Simulation summary

crystal, symmetry, functional, highest spin magnetic moment μ_spin in any atom-centred sphere with 4f moments left out [μB]
Tm2Cr2C3, C2/m, r²SCAN, 0.74